Computed values

Ru thermal ALD on Ru(10-11) with Ru(Me-amd)2(CO)2 as the precursor and Al(CH3)3 as the co-reactant, doses: 10 Pa for 2 s then 100 Pa for 10 s, with 5 s purges, Me-amd: N,N'-dimethylacetamidinate / a mean-field microkinetic model on optB88-vdW//rev-vdW-DF2 (worse than guessing on published processes) (remark: this model missed its lab check; the precursor already loosens a ligand as it lands; the model has no sink for the precursor's carbon, so any that stays limits growth; no growth of Ru, with solid C favoured; that may be false, as this functional puts deposition too far uphill) / net GPC (Ru, 100 °C): 0.00 atoms/nm² / net GPC (Ru, 200 °C): 0.00 atoms/nm² / net GPC (Ru, 300 °C): 0.00 atoms/nm² / net GPC (Ru, 400 °C): 0.00 atoms/nm²
thermal ALD of RuSi on Ru/Si-terminated CsCl-type RuSi(110) from Ru(Me-amd)2(CO)2, then Si2H6, doses: 10 Pa for 2 s then 100 Pa for 10 s, with 5 s purges, Me-amd: N,N'-dimethylacetamidinate / a mean-field microkinetic model on r2SCAN+rVV10//rev-vdW-DF2 (worse than guessing on published processes) (remark: this model missed its lab check; growth from the precursor alone may be false; the model has no sink for the precursor's carbon, so any that stays limits growth; saturation is unsure, as dense layers rebuild the surface; no growth of RuSi, with solid Si3N4 favoured; that may be false, as this functional puts deposition too far uphill; not yet steady) / net GPC (Ru, 300 °C): 0.0063 atoms/nm² / net GPC (Si, 300 °C): 0.0094 atoms/nm²